r2SCAN+rVV10 gives the reaction Hf(NMe2)4 → C8H23HfN4* + H* (by C-H scission; Hf(NMe2)4 = tetrakis(dimethylamido)hafnium) at a full inhibitor layer of butanethiol (bound by BuSH → C4H9S* + ½ H2; 5.4 per nm²), less one molecule per cell, on clean (111) surface of platinum (1.67 nm² cell) (remark: not checked against measurements; an unconfirmed saddle) an apparent activation energy relative to the separated reactants of 1.00 eV, an activation barrier from the adsorbed state of 1.76 eV and a transition-state destabilization by the inhibitor (positive if raised), inhibited minus uninhibited surface at their respective best sites of 4.53 eV.

r2SCAN+rVV10//rev-vdW-DF2 predicts that the reaction Co(tmeda)Cl2(g) + 6 SiHCl3(g) → CoSi(s) + tmeda(g) + 5 SiCl4(g) + 3 H2(g) (tmeda: tetramethylethylenediamine) (remark: this method missed its lab check, putting depositions too far uphill) has an E_elec(products) − E_elec(reactants) of -1.12 eV, a Gibbs free energy of reaction at 200 °C and 1 bar partial pressure of each gas of -1.90 eV, a Gibbs free energy of reaction at 300 °C and 1 bar partial pressure of each gas of -2.02 eV and a Gibbs free energy of reaction at 400 °C and 1 bar partial pressure of each gas of -2.14 eV.

PBEsol (partly with r2SCAN force constants) + T-matrix and Boltzmann transport gives Be on Al's site in α-Al2O3 [R-3c] (charge -1, Be relaxed off the site, no free-carrier scattering, 1e20 defects/cm³, averaged over directions) (remark: the same calculation in r2SCAN missed its lab check on dopants that give free carriers) a lattice thermal conductivity at 300 K with defect scattering from the mass difference only of 35.5 W/m-K.

BEEF-vdW on rescaled rev-vdW-DF2 geometries gives substitutional In at a top-layer Al site of the Al-terminated γ-TiAl(110) surface (indices of the four-atom cell) (remark: the same calculation in rev-vdW-DF2 missed its lab check on pure metals) an E_form(In_Al) with respect to InH3(g) − 3/2 H2(g) and solid Al of -2.08 eV and a segregation energy ΔE_seg referenced to a like site 5.5 Å beneath the surface (negative values favour this site) of -0.87 eV.

r2SCAN predicts that interstitial H (charge -1) in amorphous indium gallium zinc oxide with an atomic ratio of In:Ga:Zn = 2:3:1 (remark: not checked against measurements; a learned potential made the glass; without the cell's charged background, about 0.2 eV higher per unit of positive charge; with the core hole its sign may differ; some sites include a lasting rearrangement of the glass; most sites probably have a lower form) has an initial-state O 1s binding energy shift (averaged over O atoms within 4 Å of the defect, relative to the same atoms in the defect-free structure, mean of 8 sites) of -0.15 eV, an initial-state O 1s ⟨E_B(with defect) − E_B(without defect)⟩ over the same O atoms within 4 Å of the defect (minimum of 8 sites) of -0.25 eV and a highest of 8 per-site averages of the initial-state O 1s XPS binding energy shift for oxygen within 4 Å of the defect, with respect to the same atoms in its absence of 0.05 eV.

r2SCAN+rVV10 gives a gain peak (mostly the rock of CH3 bonded to C) in the infrared difference spectrum (after less before, reacting groups only, field normal to the surface, 20 cm-1 line width) of the step Si-H* + Hf(NEtMe)4 → Si-NEtMe* + HfH(NEtMe)3 on H/Si(100)-(2×1) at 1 ML coverage (one H on each dimerized Si) (1.2 nm² cell) (remark: not checked against measurements; this method's intensities are noisy on Si and Ge, and weak ones by twofold or more; the product may have lower forms) an increase in infrared intensity per cell (equivalent single line of the same height) of 26 km/mol.

r2SCAN predicts that a regular In-O bond near the interface of amorphous Al2O3 on amorphous In3GaZn2O8 (3.3 Å into the amorphous In3GaZn2O8 from interface 2, total charge 0, reaction: In-O + H2O → In-OH + H-O) (remark: one path at one site in one model; an end point may not be fully relaxed; only H's modes are counted; not checked against measurements) has a zero-point energy correction to the forward activation energy, with hydrogen of -0.155 eV, a change in forward barrier height due to zero-point energy, deuterated of -0.110 eV, a ΔE_ZPE,rev (H) of -0.138 eV, a change in reverse barrier height due to zero-point energy, D case of -0.097 eV, a ZPE(final state) − ZPE(initial state), H isotope of -0.018 eV and a reaction-energy shift from zero-point motion for ²H of -0.013 eV.

harmonic transition-state theory on optB88-vdW//rev-vdW-DF2 gives the reaction RuCp2* → Ru(Cp)* + (Cp)* on Ru(0001) precovered with 5.0 O per nm² (1.59 nm² cell) (remark: the same calculation in rev-vdW-DF2 missed its lab check on clean surfaces' barriers; DFT didn't follow the whole path; may be too fast, as any rise to the separated fragments isn't counted) a base-10 logarithm of the forward reaction rate constant in s⁻¹ at 200 °C of -2.5, a base-10 logarithm of the forward reaction rate constant in s⁻¹ at 300 °C of 0.0, a base-10 logarithm of the forward reaction rate constant in s⁻¹ at 400 °C of 1.8 and a log10 of the probability of reaction per impinging gas molecule at 300 °C, provided the layer does not block it of -6.9.